Simulation summary

Within binary-encounter-Bethe (BEB) theory on Hartree-Fock orbitals with an ωB97M-V threshold, gaseous Hdmamp (name: 1-dimethylamino-2-methyl-2-propanol) (remark: not checked against measurements) is found to have a total electron-impact ionization cross section at 70 eV of 19.2 Å², a total electron-impact ionization cross section at 100 eV of 19.0 Å², a total electron-impact ionization cross section at 200 eV of 15.4 Å², a total electron-impact ionization cross section at 500 eV of 9.14 Å² and a total electron-impact ionization cross section at 1000 eV of 5.57 Å².

Within binary-encounter-Bethe (BEB) theory on Hartree-Fock orbitals with an ωB97M-V threshold, gaseous BBr3(PMe3) (name: tribromo(trimethylphosphine)boron) (remark: not checked against measurements) is found to have a total electron-impact ionization cross section at 70 eV of 25.3 Å², a total electron-impact ionization cross section at 100 eV of 24.0 Å², a total electron-impact ionization cross section at 200 eV of 18.3 Å², a total electron-impact ionization cross section at 500 eV of 10.4 Å² and a total electron-impact ionization cross section at 1000 eV of 6.20 Å².